{"formula": "Cr2CsO6Os", "sg": "P6322, No. 182", "xc": "PBEsol with spin-orbit coupling, self-consistent", "magnetic anisotropy constant K (PBEsol, self-consistent) [MJ/m³]": 7.85, "MCA energy per magnetic atom in PBEsol with self-consistent spin-orbit coupling [meV]": 2.694}